Simulation summary

We ran r2SCAN on monoclinic Rb2(H3PO4)(SeO4) (Pc) and found that its single-crystal elastic constant C44 is 5.6 GPa, its single-crystal elastic constant C55 is 6.6 GPa, its single-crystal elastic constant C66 is 10.3 GPa, its single-crystal elastic constant C15 is 0.9 GPa, its single-crystal elastic constant C25 is -3.1 GPa and its single-crystal elastic constant C35 is 4.0 GPa.
We ran r2SCAN on ZrPdCuAl (F-43m) and found that its single-crystal elastic constant C11 is 184 GPa, its single-crystal elastic constant C12 is 135 GPa and its single-crystal elastic constant C44 is 54.6 GPa.
We ran r2SCAN on tetragonal GdAu2 (I4/mmm) and found that its single-crystal elastic constant C11 is 127 GPa, its single-crystal elastic constant C12 is 80.7 GPa, its single-crystal elastic constant C13 is 79.7 GPa, its single-crystal elastic constant C33 is 197 GPa, its single-crystal elastic constant C44 is 24.0 GPa and its single-crystal elastic constant C66 is 63.8 GPa.
We ran r2SCAN+rVV10 on triclinic C6H5IN2O2 (P-1) and found that its single-crystal elastic constant C44 is 20.2 GPa, its single-crystal elastic constant C55 is 11.2 GPa, its single-crystal elastic constant C66 is 7.7 GPa, its single-crystal elastic constant C14 is -2.7 GPa, its single-crystal elastic constant C15 is -0.6 GPa and its single-crystal elastic constant C16 is -3.5 GPa.
When cubic HfBe13 (Fm-3c) is calculated with r2SCAN, the single-crystal elastic constant C11 is 343 GPa, the single-crystal elastic constant C12 is 21.7 GPa and the single-crystal elastic constant C44 is 127 GPa.
We ran r2SCAN on Co3Ir7 (C2/m) and found that its single-crystal elastic constant C46 is -0.1 GPa.
When K3Ba2US6 (C2/m) is calculated with r2SCAN+rVV10, the single-crystal elastic constant C11 is 70.8 GPa, the single-crystal elastic constant C12 is 24.9 GPa, the single-crystal elastic constant C13 is 19.8 GPa, the single-crystal elastic constant C22 is 68.2 GPa, the single-crystal elastic constant C23 is 17.2 GPa and the single-crystal elastic constant C33 is 45.5 GPa.
We ran r2SCAN on trigonal Cs2NaCrH6 (P-3m1) and found that its single-crystal elastic constant C11 is 26.3 GPa, its single-crystal elastic constant C12 is 8.9 GPa, its single-crystal elastic constant C13 is -1.7 GPa, its single-crystal elastic constant C33 is 40.8 GPa, its single-crystal elastic constant C44 is 3.3 GPa and its single-crystal elastic constant C14 is 0.3 GPa.
We ran r2SCAN on monoclinic Mg4Rh2In3 (C2/m) and found that its single-crystal elastic constant C44 is 47.3 GPa, its single-crystal elastic constant C55 is 21.4 GPa, its single-crystal elastic constant C66 is 42.4 GPa, its single-crystal elastic constant C15 is -16.1 GPa, its single-crystal elastic constant C25 is 0.6 GPa and its single-crystal elastic constant C35 is -9.8 GPa.
We ran r2SCAN on tetragonal Mg2PdIn (P4/mmm) and found that its single-crystal elastic constant C11 is 110 GPa, its single-crystal elastic constant C12 is 35.2 GPa, its single-crystal elastic constant C13 is 57.1 GPa, its single-crystal elastic constant C33 is 72.4 GPa, its single-crystal elastic constant C44 is 38.2 GPa and its single-crystal elastic constant C66 is 43.8 GPa.
We ran r2SCAN+rVV10 on triclinic PdC10N2H10Cl6 (P-1) and found that its single-crystal elastic constant C44 is 8.4 GPa, its single-crystal elastic constant C55 is 5.0 GPa, its single-crystal elastic constant C66 is 3.7 GPa, its single-crystal elastic constant C14 is -2.0 GPa, its single-crystal elastic constant C15 is 0.3 GPa and its single-crystal elastic constant C16 is -1.6 GPa.
When FeCoSn2 (P2/m) is calculated with r2SCAN, the single-crystal elastic constant C44 is 53.2 GPa, the single-crystal elastic constant C55 is 43.4 GPa, the single-crystal elastic constant C66 is 55.1 GPa, the single-crystal elastic constant C15 is 0.0 GPa, the single-crystal elastic constant C25 is -3.7 GPa and the single-crystal elastic constant C35 is 7.7 GPa.